Simulation summary

| crystal | space group | case | theory | remark | distance of the dopant's acceptor level from the nearer band edge [eV] |
|---|---|---|---|---|---|
| orthorhombic Zn$_3$HgTe$_4$ | #31 | lithium incorporated on the zinc sublattice | derived from HSE06 and from a hydrogen-like model (on r2SCAN+rVV10's band mass) | - | 0.05 |
| hexagonal ZnTe | #181 | lithium incorporated on the zinc sublattice | derived from HSE06 and from a hydrogen-like model (on r2SCAN+rVV10's band mass) | - | 0.02 |
| tetragonal AgBSe$_2$ | #122 | beryllium incorporated on the boron sublattice | derived from HSE06 and from a hydrogen-like model (on r2SCAN's band mass) | - | 0.06 |
| MgTe | F-43m | Li on Mg's site | derived from HSE06, and from the study of a defect (r2SCAN+rVV10, against HSE06's band edges, with one trapped carrier's self-interaction removed) | - | 0.81 |
| ZnAlPS | R3m | Be on Al's site | derived from HSE06, and from the study of a defect (r2SCAN, against HSE06's band edges) | - | 0.19 |
| cubic AlIn$_3$P$_4$ | #215 | zinc incorporated on the indium sublattice | derived from HSE06 and from a hydrogen-like model (on r2SCAN's band mass) | - | 0.08 |
| trigonal CdMg$_4$Se$_5$ | #156 | lithium incorporated on the magnesium sublattice | derived from HSE06, and from the study of a defect (r2SCAN+rVV10, against HSE06's band edges, with one trapped carrier's self-interaction removed) | - | 0.52 |
| Ti3SnO8 | Immm | Al on Ti's site | derived from HSE06, and from the study of a defect (r2SCAN, against HSE06's band edges) | - | 0.38 |
| Ruddlesden–Popper Ti$_3$Sr$_4$O$_{10}$ | - | sodium incorporated on the strontium sublattice | derived from HSE06, and from the study of a defect (r2SCAN, against HSE06's band edges) | - | 0.58 |
| ZnO | - | lithium incorporated on the zinc sublattice | derived from HSE06, and from the study of a defect (r2SCAN, against HSE06's band edges, with one trapped carrier's self-interaction removed) | - | 0.37 |
| cubic Zn$_8$Se$_7$S | #216 | lithium incorporated on the zinc sublattice | derived from HSE06 and from a hydrogen-like model (on r2SCAN's band mass) | - | 0.12 |
| TlErTe2 | R-3m | Ca on Er's site | derived from HSE06 and from a hydrogen-like model (on r2SCAN+rVV10's band mass) | 4f levels left out | 0.01 |
| orthorhombic Mo$_3$Al$_2$O$_{12}$ | #60 | niobium incorporated on the molybdenum sublattice | derived from HSE06, and from the study of a defect (r2SCAN, against HSE06's band edges, with one trapped carrier's self-interaction removed) | - | 1.89 |
| cation-ordered wurtzite WZn$_3$N$_4$ | - | lithium incorporated on the zinc sublattice | derived from HSE06 and from a hydrogen-like model (on r2SCAN's band mass) | - | 0.12 |
| monoclinic Ta$_3$LiO$_8$ | #14 | zirconium incorporated on the tantalum sublattice | derived from HSE06, and from the study of a defect (r2SCAN, against HSE06's band edges) | - | 1.01 |
| B1 MgS | - | lithium incorporated on the magnesium sublattice | derived from HSE06, and from the study of a defect (r2SCAN, against HSE06's band edges, with one trapped carrier's self-interaction removed) | - | 0.38 |
| monoclinic Ga$_2$Ag$_2$SeS$_3$ | #5 | zinc incorporated on the gallium sublattice | derived from HSE06, and from the study of a defect (r2SCAN, against HSE06's band edges) | - | 0.11 |
| tetragonal BeZn$_3$O$_4$ | #121 | lithium incorporated on the zinc sublattice | derived from HSE06, and from the study of a defect (r2SCAN, against HSE06's band edges, with one trapped carrier's self-interaction removed) | - | 0.76 |
| tetragonal SnZn$_2$SiP$_4$ | #82 | lithium incorporated on the zinc sublattice | derived from HSE06 and from a hydrogen-like model (on r2SCAN's band mass) | - | 0.04 |
| orthorhombic Mo$_3$Y$_2$O$_{12}$ | #60 | niobium incorporated on the molybdenum sublattice | derived from HSE06, and from the study of a defect (r2SCAN, against HSE06's band edges, with one trapped carrier's self-interaction removed) | - | 2.06 |
| tetragonal Ti$_4$SrBa$_3$O$_{12}$ | #107 | aluminum incorporated on the titanium sublattice | derived from HSE06, and from the study of a defect (r2SCAN, against HSE06's band edges) | - | 0.56 |
| CaTa4O11 | P6322 | Zr on Ta's site | derived from HSE06, and from the study of a defect (r2SCAN, against HSE06's band edges) | - | 1.32 |
| ZnBeS2 | R3m | Li on Be's site | derived from HSE06 and from a hydrogen-like model (on r2SCAN's band mass) | - | 0.16 |